According to PW91, Li2InSi in P63/mmc (at 2 GPa) (remark: doubtful) has a density of states within about 0.2 eV of the Fermi energy of 0.460 states/eV per atom.